Crystal & Symmetry & Case & Theory & Volume [Å³ per atom] \\
\hline
ZnCdTe2 & P-4m2 & +1.2% biaxial strain in the (001) plane & DFT-LDA & 29.8 \\